Calculated properties

DFT-r2SCAN run on Cl₆NaSbSr [P312], at the lattice parameters of NaCaSbCl₆ finished: hole eff. mass (directional harmonic avg.) = 1.188 m₀, Voigt–Reuss–Hill shear modulus = 8.73 GPa, Young's modulus E in the Hill approximation = 23.64 GPa, elastic stiffness constant C11 = 42.29 GPa, elastic stiffness constant C12 = 27.37 GPa
DFT-r2SCAN run on Y6In2CN [P4/mmm] finished: volume = 23.0 Å^3/atom
DFT-HSE06 run on CrN₅Ta₃V [R3m] finished: density of states within about 0.2 eV of the Fermi energy = 0.197 states/eV per atom, spin polarization near EF = -36.64 %, largest atomic spin magnetic moment = 2.522 Bohr magnetons
DFT-PBEsol run on L12 TiAl3 [Pm-3m], +0.75% biaxial strain in the (001) plane finished: volume = 15.6 Å^3/atom
DFT-r2SCAN run on Al₆As₅BP₂ [Imm2], (001)-plane biaxial strain: -0.5% finished: electron band mass = 0.36 m₀
DFT-PBEsol run on CdMg₃Te₆Zn₂ [Cm] finished: volume = 31.7 Å^3/atom
DFT-HSE06 run on Au₄Mg₃Ta [P4/mmm] (remark: without LO-TO splitting) finished: highest optical phonon frequency at Γ = 259 cm-1
BEEF-vdW run on Hg₂Mg₂S₅Sn [R3m], at a pressure of 4 GPa finished: density of states within about 0.2 eV of the Fermi energy = 0.149 states/eV per atom
DFT-r2SCAN run on F₆GeLiRb [P312] finished: E_form = -2.99 eV per atom
PET-MAD-S 1.6 (machine-learned potential) run on BiLi₃Te₄ [I4/mmm] finished: volume = 27.8 Å^3/atom
DFT-PBEsol run on AgF₂H [R-3m] finished: volume = 13.8 Å^3/atom
DFT-r2SCAN run on Bi₄Se₈Si [F-43m] finished: theoretical band gap Eg = 1.12 eV
DFT-PBEsol run on Cd₃S₃TeZn [P3m1] finished: volume = 25.5 Å^3/atom
HSE06+D3(BJ) run on Br₈C₁₀N₂ [P2₁/c], at a pressure of 3 GPa finished: volume = 17.4 Å^3/atom
DFT-PBEsol run on CrHfN₄Ti₂ [R3m], at a pressure of 4 GPa finished: lattice constant a = 3.030 Å, lattice parameter c = 28.60 Å, density = 8.372 g/cm3, ⟨dNN⟩ = 2.100 Å, d_min(Ti–first shell) = 2.105 Å, d_max from Ti to its first coordination shell = 2.127 Å
DFT-PBEsol run on MgMnSn [P4/nmm], spins alternating (100) planes finished: density of states within about 0.4 eV of the Fermi energy = 0.560 states/eV per atom, largest atomic spin magnetic moment = 3.053 Bohr magnetons, total energy relative to the ferromagnetically initialized calculation = -46.44 meV per Mn atom